Calculated properties

Li6Nd8O47Ti16 [Pm]; HSE06 (remark: 4f levels left out); computed band gap 4.22 eV
Ag3ClTe [R3]; HSE06; computed band gap 1.65 eV
Li2MnN2 [P-3m1]; HSE06; computed band gap 2.17 eV
MgSc2Te4 [R-3m]; r2SCAN+rVV10; computed band gap 1.20 eV